Simulation summary

Crystal; Case; Theory; Remark; Result
W substituting for Hf near the interface of amorphous HfO₂ on single-layer WSe₂; 5.9 Å into the amorphous HfO2 from interface 1, at a site bonded to 7 O, Fermi level at the VBM of monolayer WSe2, against bcc W and hcp Hf; r2SCAN+rVV10; "one site in one model; not checked against measurements"; "formation energy of the +2 charge state 5.99 eV; formation energy of the +1 charge state 6.16 eV; formation energy of the 0 charge state 6.57 eV"
the gas-phase ion-pair formation e⁻ + TeMePh → TeMe⁻ + Ph⁺ + e⁻; -; r2SCAN-D4//ωB97X-D3(BJ); not checked against measurements; thermochemical threshold E_th(0 K) 9.12 eV